NbTa2C3 (space group C2/m), B_C defect (site 2 of 2), 1/15 substitution | DFT-PBEsol | density of states within about 0.4 eV of the Fermi energy: 0.327 states/eV per atom
NbTiC (space group P3m1), V_C^{×} defect, 27-atom host supercell | DFT-PBEsol | density of states within about 0.4 eV of the Fermi energy: 0.786 states/eV per atom
Ag2NiSn (space group P4/nmm), neutral Ag vacancy (13-fold site), 32-atom cell | DFT-r2SCAN | density of states within about 0.4 eV of the Fermi energy: 0.455 states/eV per atom
K2PtCl6-type WRb2Cl6 | vdW-DF-cx (remark: doubtful: the average over energy may be far from the value at the Fermi level itself, and can even change the other way) | density of states within about 0.4 eV of the Fermi energy: 0.774 states/eV per atom